Computed values

Zr$_{5}$Ge$_{3}$ (P6$_{3}$/mcm, No. 193) was studied in r2SCAN meta-GGA, where its shear elastic modulus equals 80 GPa and its elastic modulus equals 198 GPa. Within r2SCAN meta-GGA, LiZr$_{2}$TaN$_{4}$ (P4/mmm, No. 123) is found to have a shear elastic modulus of 188 GPa and an elastic modulus of 457 GPa. Within DFT (PBEsol), Pd$_{3}$BeAl$_{2}$ (Cmmm, No. 65) is found to have a shear elastic modulus of 43 GPa and an elastic modulus of 120 GPa. La$_{6}$SnTe$_{7}$ (R3, No. 146) was studied in r²SCAN+rVV10, where its shear elastic modulus equals 31 GPa and its elastic modulus equals 79 GPa. Within r²SCAN+U, FeVSi$_{2}$O$_{6}$ (C2/c, No. 15) is found to have a shear elastic modulus of 61 GPa and an elastic modulus of 154 GPa. AlAs (P4$_{2}$/mnm, No. 136) was studied in r²SCAN+rVV10, where its shear elastic modulus equals 24 GPa and its elastic modulus equals 64 GPa. Experimentally, AlAs (F-43m) has a shear modulus of 42.4 GPa and a Young's modulus of 116 GPa. Pd$_{3}$Te$_{2}$ (I4$_{1}$32, No. 214) was studied in r2SCAN meta-GGA, where its shear elastic modulus equals 25 GPa and its elastic modulus equals 69 GPa. Within r2SCAN meta-GGA, WPt$_{10}$Au$_{4}$ (C2/m, No. 12) is found to have a shear elastic modulus of 55 GPa and an elastic modulus of 154 GPa. Within r2SCAN meta-GGA, Ni3In2Bi (P6/mmm) is found to have a shear elastic modulus of 39 GPa and an elastic modulus of 105 GPa. Within r²SCAN+rVV10, MgAl$_{6}$As$_{4}$Se$_{4}$ (I$\bar{4}$2m, No. 121) is found to have a shear elastic modulus of 31 GPa and an elastic modulus of 77 GPa. Na$_{3}$BiO$_{3}$ (I$\bar{4}$3m, No. 217) was studied in r2SCAN meta-GGA, where its shear elastic modulus equals 29 GPa and its elastic modulus equals 71 GPa. Ag$_{2}$HgGeTe$_{4}$ (I$\bar{4}$2m, No. 121) was studied in r²SCAN+rVV10, where its shear elastic modulus equals 13 GPa and its elastic modulus equals 36 GPa.